Calculated properties

Compound & Symmetry & Case & Functional & Remark & (2+/0) transition level above the valence band [eV] & (2+/0) transition level below the conduction band [eV] \\
\hline
cubic La$_{2}$O$_{3}$ & No. 206 & arsenic at the lanthanum position, substitutional site 8a, coordination number 6 with O ligands, mean bond length at the site 2.45 Å & DD-RSH-CAM & r2SCAN misplaces the host's 4f levels; the host's gap may be too wide & 3.14 & 3.08 \\